Computed values

[HSE06] hexagonal Ti₂Si₃ [P6₃/mmc, #194], neutral Va_Ti, 40-atom cell: density of states N(E) averaged over approximately EF ± 0.4 eV = 0.372 states/eV per atom
[HSE06] rhombohedral PdAu₂(11-20) slab [R-3m, #166], 4.3 Å film: calculated E_gap = 0.00 eV
[rVV10] triclinic InSb₃S₂Te₄ [P1, #1], two-dimensional (2D) nanosheet, 2 layers: calculated minimum direct energy gap = 0.678 eV
[PBEsol] monoclinic ordered LiBiSe₀.₇₅S₀.₂₅ [Cm, #8]: mixing enthalpy with respect to P21/m LiBiS and P21/m LiBiSe = -0.765 meV per atom
[r2SCAN] trigonal Fe₂Al [P-3m1, #164] (remark: without LO-TO splitting): highest phonon wavenumber at q = 0 (without LO–TO splitting) = 324 cm⁻¹
[PBEsol] Cs2Rb2Na4SeS3 [I4mm]: E_form = -1.10 eV per atom
[r2SCAN+rVV10] tetragonal Pd₂Te(001) slab [I4/mmm, #139], 4.1 Å film: γ_surf = 1.55 J m⁻²
[PBEsol] tetragonal Cd₄AsSe₂I [I-42m, #121], neutral Va_I, 32-atom cell, from the pure elements: defect formation energy = 2.92 eV
[HSE06] cubic Mg₂NiAg [Fm-3m, #225] (remark: doubtful: it includes the strain energy of another functional's geometry): E_form = -0.14 eV per atom
[OFR2] tetragonal ordered In₀.₅Ga₀.₅BN₂ [I-42m, #121], neutral Va_N, 32-atom cell, from the pure elements (remark: doubtful: it includes the strain energy of another functional's geometry): defect formation energy = 2.13 eV
[PBEsol] monoclinic Mg₂V₃O₈(100) slab [C2/m, #12], 4.9 Å film: net magnetization = 0.23 μB per atom
[r2SCAN+D3(BJ)] NbW2C3 [P-6m2], S substituting for C (next to 6 W), 1 in 12: density of states N(E) averaged over approximately EF ± 0.4 eV = 0.301 states/eV per atom
[r2SCAN] cubic Y₂IrNi [Fm-3m, #225]: E_form = -0.65 eV per atom
[SCAN+rVV10] orthorhombic ordered ZnSe₀.₇₅Te₀.₂₅ [Pmm2, #25], neutral Va_Te, 32-atom cell, from the pure elements (remark: doubtful: it includes the strain energy of another functional's geometry): defect formation energy = 1.92 eV
[r2SCAN] monoclinic RhBi₂(010) slab [P2₁/c, #14], 10.2 Å film: density of states N(E) averaged over approximately EF ± 0.2 eV = 0.430 states/eV per atom
[r2SCAN] orthorhombic La₂Cu₂O₅ [Pbam, #55], Be_Cu, 1 in 8: substitutional energy = -3.23 eV
[LDA] L12 TiAl₃(111) slab, 4.6 Å film (remark: doubtful: the average over energy may be far from the value at the Fermi level itself, and can even change the other way): density of states N(E) averaged over approximately EF ± 0.2 eV = 0.955 states/eV per atom
[rSCAN] monoclinic RuAsTe(001) slab [P2₁/c, #14], 8.8 Å film: calculated E_gap = 0.00 eV
[WC] Ti3IrRh2 [P4/mmm]: density of states N(E) averaged over approximately EF ± 0.4 eV = 1.053 states/eV per atom
[vdW-DF2] tetragonal MnPd₂Ga(100) slab [I4/mmm, #139], 7.9 Å film (remark: doubtful: it includes the strain energy of another functional's geometry): γ_surf = 0.87 J m⁻²
[LDA] tetragonal LaPtAuAl₂(100) slab [P4/nmm, #129], 8.7 Å film (remark: doubtful: it includes the strain energy of another functional's geometry): γ_surf = 1.38 J m⁻²
[r2SCAN] monoclinic Ca₂LaInSe₄ [P2/m, #10]: atomic volume = 28.6 Å³ per atom
[PBEsol] orthorhombic TaMo₂Si₄ [Amm2, #38]: E_form = -0.50 eV per atom
[PBEsol] TiNi4P2 [P42/mnm] (remark: without LO-TO splitting): highest phonon wavenumber at q = 0 (without LO–TO splitting) = 435 cm⁻¹
[WC] Cd5ZnS2Se4 [P31m], neutral Se vacancy (site 1 of 2), 36-atom cell, from the pure elements (remark: doubtful: it includes the strain energy of another functional's geometry): defect formation energy = 3.06 eV
[r2SCAN] tetragonal SrCuZnGe₂(100) slab [P4/nmm, #129], 8.6 Å film (remark: doubtful): density of states N(E) averaged over approximately EF ± 0.2 eV = 0.438 states/eV per atom
[PBEsol] AgCuAl [P21/m]: density of states N(E) averaged over approximately EF ± 0.2 eV = 0.277 states/eV per atom
[AM05] hexagonal WNi₂(10-10) slab [P6/mmm, #191], 10.5 Å film: γ_surf = 3.29 J m⁻²
[HISS] tetragonal WMo₂Cr [P4/mmm, #123], Nb_Mo, 1 in 16: density of states N(E) averaged over approximately EF ± 0.4 eV = 0.341 states/eV per atom
[r2SCAN+D4] Ca2Ag2Te2ICl [C2/m]: calculated E_gap = 2.28 eV
[HSEsol] rhombohedral Zn₄Al(10-11) slab [R-3m, #166], 9.6 Å film (remark: doubtful: it includes the strain energy of another functional's geometry): γ_surf = 0.93 J m⁻²
[LDA] monoclinic HgZn₂SSe₂ [Cm, #8] (remark: doubtful: the gap is so narrow that the bands may be inverted): reciprocal of the direction-averaged inverse hole effective mass = 0.090 m_e